RuRh2Pt (I-4m2), (100) surface, 3.8 Å film | r2SCAN | E$_{surf}$ 2.62 J m-2
rhombohedral In$_2$Te$_3$ (indium(III) telluride) (R-3c), (10-11) facet, d$_{slab}$ = 9.2 Å | r2SCAN (remark: doubtful: the cells may differ in a second way, such as a distortion that only some of them made, so their differences needn't come from the stated change) | E$_{surf}$ 0.00 J m-2
Mg2CdZnO4 (I-42m), (100) surface, 7.1 Å film | vdW-DF2 (remark: doubtful: it includes the strain energy of another functional's geometry) | E$_{surf}$ 2.26 J m-2
Ag4Zn5 (I4/mmm), (100) surface, 8.2 Å film | PET-OMat-S (machine-learned potential) | E$_{surf}$ 0.83 J m-2
tetragonal Mg$_2$PdSn$_2$ (101) surface (I4$_1$/amd), d$_{slab}$ = 9.1 Å | PBEsol | E$_{surf}$ 0.73 J m-2
cubic NbCoGe (110) surface (F-43m), d$_{slab}$ = 18.0 Å | HISS (remark: doubtful: it includes the strain energy of another functional's geometry) | E$_{surf}$ 2.89 J m-2
monoclinic Sc$_2$S$_3$ (scandium(III) sulfide) (C2/c), (010) facet, d$_{slab}$ = 16.3 Å | SevenNet-0 (machine-learned potential) | E$_{surf}$ 0.48 J m-2
triclinic MnIr$_2$Ni$_6$ (001) surface (P-1), d$_{slab}$ = 5.4 Å | MACE-MPA-0 (machine-learned potential) (remark: not the ground state) | E$_{surf}$ 2.49 J m-2